DFT results

bare amorphous InGaZnO₄ substrate, surface Zn atom (bonded to 3 O, and to O of the adsorbate; 1.6 Å below the adsorbate-free surface's top heavy atom) beside intact adsorbed hexafluoroacetylacetone (enol), adsorbate coverage of 0.86 per nm²; r2SCAN ΔSCF on r2SCAN+rVV10 geometries (remark: its lab check passed, but had no case like this; one small patch, and a learned potential made the glass; its calibration, in a metal, may not carry over; at best metastable, as a reacted form is lower; a bond of the surface opens); Zn 2p3/2 BE (vs. E_vac of the adsorbate-free surface, one-point calibration to experiment) 1027.30 eV
hydroxylated (0001) slab of wurtzite ZnO (bridging OH: 5.6 nm⁻²), Zn atom (in C2H5O3Zn; bonded to O, and to 2 O of the surface) of the adsorbed product of the step O-ZnEt* + O3 → O-Zn(OOOEt)* (earlier: ZnEt2 binds at O-H and loses Et as C2H6), adsorbate coverage of 0.92 per nm²; r2SCAN ΔSCF on r2SCAN+rVV10 geometries (remark: its lab check passed, but had no case like this; the slab has an unscreened polarization field; the slab's own field lowers the top's lines by roughly 0.2 eV against the substrate's; its calibration, in a metal, may not carry over; the product may have lower forms); Zn 2p3/2 BE (vs. E_vac of the adsorbate-free surface, one-point calibration to experiment) 1024.96 eV